cubic Ga16Rh7Zr6 (space group Fm-3m, cubic)
functional: r²SCAN
remark: +0.95 eV on another face
E_ads(H) − E_ads(OH) (r²SCAN): 1.43 eV